DFT results

splitting of surface-bound SiH3SiH2SiH2 into surface-bound SiH3SiH2 and SiH2 on the Si-terminated (210) face of TiSi (b shortest, a longest); rev-vdW-DF2 (remark: not checked against measurements; an adsorbate has partly split); reaction energy with each species adsorbed separately -0.18 eV